{"formula": "La₇ScTi₈Sb₈O₄₈", "sg": "P312, #149", "xc": "r²SCAN", "ΔE_f [eV per atom]": -2.8}
{"formula": "(011) Dy₂Ta₃Ge₄ surface", "sg": "P2₁/c, #14", "xc": "r²SCAN", "surface energy γ [J/m2]": 1.9}